DFT results

When the tungsten-vacancy pair (W(Hf)–V(O)) in ordered Hf0.5Zr0.5O2 in #7 (polar orthorhombic phase, Hf and Zr in alternate (001) planes, charge -1, spin 1/2, on the O site with 1 Hf and 2 Zr at a mean 2.11 Å, about C1 symmetry, nucleus: W with 5 O at 2.02 to 2.28 Å and 1 Zr at 2.81 Å, part of the defect and with the most spin) is calculated with DD-PBE0 on HSE06 geometries (remark: transition-metal guests' couplings missed their lab check; this charge is never the stable one; the ground state is unsure; the orbital term is left out, and may be large; the isotropic part lacks core polarization), the axial ¹⁸³W hyperfine coupling b (A∥ = a + 2b) is -21.7 MHz.